* chalcopyrite cadmium germanium phosphide in I-42d: PBEsol calculated smallest direct gap 0.814 eV [expt.: band gap = 1.8 eV]
* Al4GaN3O3 in Pmm2: HSE06 mean atomic volume 11.5 Å³/atom
* CdHg2ZnS4 in R3m: PET-OMat-S (machine-learned potential) Voigt–Reuss–Hill shear modulus 18.64 GPa, Young's modulus E in the Hill approximation 50.10 GPa, elastic tensor component C11 81.02 GPa, elastic tensor component C12 38.66 GPa, elastic tensor component C13 36.82 GPa, elastic tensor component C33 96.04 GPa
* LaBiTiAlO6 in R3: HSE03 maximum spin magnetic moment on a single atom 0.726 μB
* Ca4TeSI2 in P2/m: r2SCAN-L N(E) within ~0.2 eV of EF 0.472 states/eV per atom
* Al4Pt2GaSi in P-6m2: r2SCAN N(E) within ~0.2 eV of EF 0.249 states/eV per atom
* ScInZr2B4 in Cmmm: HSE06 lowest optical-branch frequency at the BZ center (negative for an imaginary mode) 28.44 cm^-1
* SnSe2 in Fd-3m: LDA median of the energy distribution of optical transitions 3.831 eV, N(E) within ~0.4 eV of EF 0.339 states/eV per atom
* Li2Ga2Se3S in C2: r2SCAN density ρ 3.904 g cm⁻³, average nearest-neighbor distance 2.374 Å, unit-cell parameter a 12.08 Å, unit cell dimension b 5.831 Å, unit-cell parameter c 5.766 Å, cell angle beta (conventional cell) 117.8 deg
* TaZrC2 in R3m, cell parameters taken from TaNbC2: r2SCAN N(E) within ~0.2 eV of EF 0.425 states/eV per atom, average Fermi velocity 3.982 10⁵ m/s, orientationally averaged unscreened plasma frequency 4.269 eV, basal-plane Drude plasma energy ħω_p 4.617 eV, c-axis Drude plasma frequency 3.467 eV, bulk resistivity × MFP, directional mean 11.98 10⁻¹⁶ Ω m²
* HfTi3N4 in I4/mmm: r2SCAN+D3(BJ) N(E) within ~0.2 eV of EF 0.402 states/eV per atom
* AlTe (aluminum monotelluride) in R-3m: r2SCAN+D3(BJ) unit-cell parameter a 4.093 Å, unit-cell parameter c 25.92 Å, density ρ 4.095 g cm⁻³, average nearest-neighbor distance 2.609 Å
* BaSrN2Cl in P-1: PET-OMAD-S (machine-learned potential) B0 42 GPa
* KCuS in Pnma: vdW-DF-cx calculated smallest direct gap 1.863 eV
* Cd2SnSiP4 in I-42m: MACE-MPA-0 (machine-learned potential) Voigt–Reuss–Hill shear modulus 26.31 GPa, Young's modulus E in the Hill approximation 69.98 GPa, elastic tensor component C11 90.09 GPa, elastic tensor component C12 50.55 GPa, elastic tensor component C13 59.08 GPa, elastic tensor component C33 103.4 GPa
* WV2Ru5 in Fmm2: BEEF-vdW mean atomic volume 14.2 Å³/atom
* zinc-blende AlP in F-43m, +3.6% uniaxial strain along [111]: LDA mean atomic volume 20.5 Å³/atom
* MoOCl4 (molybdenum oxytetrachloride) in I4: DD-PBE0 calculated band gap 2.80 eV
* tetragonal silver gallium sulfide, -4.5% isotropic strain within the (001) plane: HSE06 calculated smallest direct gap 2.257 eV [expt.: unstrained AgGaS2 (chalcopyrite, I-42d): band gap = 2.64 eV]
* Lu3CuO6 in P-1, +1% [100] uniaxial strain: MACE-MPA-0 (machine-learned potential) mean atomic volume 12.4 Å³/atom
* SrPdAu4 in P-6m2: SCAN+rVV10 N(E) within ~0.2 eV of EF 0.252 states/eV per atom
* MgZn3Se4 in P-43m: r2SCAN calculated smallest direct gap 2.128 eV
* RbLaS2 in R3m: HSE06 calculated smallest direct gap 3.794 eV
* Cd3HgSSeTe2 in Cm: PBE0 calculated band gap 1.59 eV
* Fr2AgAsCl6 in Fm-3m: r2SCAN effective mass of electrons 0.35 mₑ
* Ga6PAs5 in P3m1: LDA calculated band gap 0.52 eV
* In4AlNSb4 in R3m: rMS-RPBEl (remark: doubtful: it includes the strain energy of another functional's geometry) heat of formation 0.22 eV per atom
* MgY2GeO6 in R-3: HSE06 lowest optical-branch frequency at the BZ center (negative for an imaginary mode) 81.32 cm^-1
* AgAu2TeSe3I in Cm: r2SCAN (remark: doubtful) effective mass of electrons 0.36 mₑ
* SrCu2 in I41/amd: r2SCAN+SOC mean atomic volume 22.0 Å³/atom
* InAlO3 in R-3: PET-OMAD-S (machine-learned potential) B0 193 GPa
* BaSrO2 in P4/mmm: HSE06 calculated smallest direct gap 3.591 eV